crystal  system  theory  remark  nuclear quadrupole coupling constant C_Q of ¹⁷O [MHz]
a-InGaZnO4 (low density, 5.53 g/cc)  O atom (bonded to 1 In, 1 Ga and 1 Zn; 2.87 Å from the defect) at an O vacancy holding one H (charge -1; as H on metal; the missing O was bonded to 2 In and 1 Ga; nearest metals In at 1.9 Å, Ga at 1.9 Å, In at 2.1 Å, Zn at 3.9 Å and Zn at 3.9 Å)  HSE06 on r2SCAN geometries  such values missed their lab check; a learned potential made the glass; metals trap two of the electrons, and in HSE06 such forms are almost never as stable as charge +1  5.49